rev-vdW-DF2 gives Hf4ZnMgN6I2 in I4/mmm (remark: doubtful) a density of states within about 0.4 eV of the Fermi energy of 0.205 states/eV per atom.
PET-MAD-S 1.6 (machine-learned potential) predicts that the (110) surface of Al in Fm-3m (7.1 Å film) has a surface energy per unit area of 1.11 J/m². As measured, Al (Fm-3m) has a mean surface energy of 1.1 J/m² (300 K, approximate).
rev-vdW-DF2 predicts that a neutral vacant antimony site (site 1 of 2) in GeSb2SeTe3 in R3m (28-atom cell) has an average outward relaxation of the first-neighbor shell around the defect of -0.029 Å and a maximum host-atom displacement of 0.205 Å.
DFT-HSE06 gives the wurtzite indium nitride (10-10) surface (9.1 Å film) a valence band maximum below the vacuum level of 5.57 eV.
DFT-HSE06 gives the cadmium mercury sulfide CdHgS2 in R3m a calculated VBM–CBM gap of 1.06 eV.
RPBE predicts that a (100)-oriented surface of tungsten cobalt boride W2CoB2 in Immm (4.7 Å film) (remark: doubtful: it includes the strain energy of another functional's geometry) has a surface energy per unit area of 4.05 J/m².
DFT-PBE predicts that a neutral vacant nitrogen site in germanium nitride in I-43d (28-atom cell) has an average outward relaxation of the first-neighbor shell around the defect of -0.082 Å and a maximum host-atom displacement of 0.122 Å.
DFT-PBE gives a neutral O vacancy in CuO in P42/mmc (32-atom cell, O-rich) (remark: doubtful: it includes the strain energy of another functional's geometry) a formation energy E_f of 1.80 eV.
SCAN predicts that a 2D form of WSSe in R3m (4 layers) (remark: doubtful) has a conduction band minimum below the vacuum level of 3.38 eV.
r²SCANh+D4 gives the alpha-cadmium sulfate (100) surface (13.0 Å film) a calculated E_g (direct) of 5.031 eV.
DFT-r2SCAN gives the (001) surface of LiNbO3 in C2/c (9.8 Å film) a surface energy per unit area of 2.31 J/m².
DFT-PBE gives a neutral vacant phosphorus site in GaB3P4 in P-43m (32-atom cell) (remark: doubtful: the moment doesn't fit the electron count, so bands are partly filled on this k-mesh) a calculated energy gap between occupied and unoccupied states of 0.000 eV.